First-principles data

| crystal | symmetry | theory | result |
|---|---|---|---|
| Sn3O | P4/mmm | r2SCAN | density 6.825 g/cm³; mean distance to the nearest neighbour 2.539 Å; lattice constant a 4.691 Å; lattice constant c 4.115 Å; mean distance from the O site to its 4 nearest neighbours 2.345 Å |
| ReFeAl | I4mm | PBEsol | density 11.90 g/cm³; mean distance to the nearest neighbour 2.480 Å; lattice constant a 2.769 Å; lattice constant c 9.793 Å; mean distance from the Re site to its 12 nearest neighbours 2.651 Å |
| Mo5NbTi2 | P4/mmm | r2SCAN | density 8.733 g/cm³; mean distance to the nearest neighbour 2.741 Å; lattice constant a 6.331 Å; lattice constant c 6.341 Å |
| CaPb2B2Se6 | C2/m | HSE06 | density 5.159 g/cm³; mean distance to the nearest neighbour 2.199 Å; lattice constant a 11.50 Å; lattice constant b 7.261 Å; lattice constant c 8.105 Å; β of the conventional cell 115.3 ° |
| Rh6VNb | P-6m2 | PBEsol | density 11.50 g/cm³; mean distance to the nearest neighbour 2.666 Å; lattice constant a 5.415 Å; lattice constant c 4.329 Å; mean distance from the Rh site to its 12 nearest neighbours 2.688 Å |
| P2Se3 | P-3m1 | r²SCAN+D3(BJ) | density 4.735 g/cm³; mean distance to the nearest neighbour 2.544 Å; lattice constant a 3.607 Å; lattice constant c 9.300 Å; mean distance from the P site to its 6 nearest neighbours 2.588 Å |
| BiSnInPd3 | R3 | r2SCAN | density 10.14 g/cm³; mean distance to the nearest neighbour 2.758 Å; lattice constant a 6.347 Å; lattice constant c 10.72 Å; mean distance from the Pd site to its 8 nearest neighbours 2.851 Å |
| InCoFe | I4mm | PBEsol | density 9.207 g/cm³; mean distance to the nearest neighbour 2.519 Å; lattice constant a 2.998 Å; lattice constant c 9.212 Å; mean distance from the In site to its 14 nearest neighbours 2.829 Å |
| Na6H4ClF | C2/m | HSE06 | density 1.769 g/cm³; mean distance to the nearest neighbour 2.400 Å; lattice constant a 18.15 Å; lattice constant b 3.510 Å; lattice constant c 6.144 Å; β of the conventional cell 109.5 ° |
| Ga2Pb2O5 | Immm | r2SCAN | density 5.430 g/cm³; mean distance to the nearest neighbour 1.924 Å; lattice constant a 4.014 Å; lattice constant b 6.109 Å; lattice constant c 15.81 Å; mean distance from the Ga site to its 3 nearest neighbours 1.772 Å |
| In2Ta2C | R-3m | r2SCAN | density 11.49 g/cm³; mean distance to the nearest neighbour 2.442 Å; lattice constant a 3.174 Å; lattice constant c 29.98 Å; mean distance from the Ta site to its 3 nearest neighbours 2.190 Å |
| In3ZnAu2 | Pn-3m | r2SCAN | density 10.00 g/cm³; mean distance to the nearest neighbour 2.788 Å; lattice constant a 6.438 Å; mean distance from the In site to its 4 nearest neighbours 2.788 Å |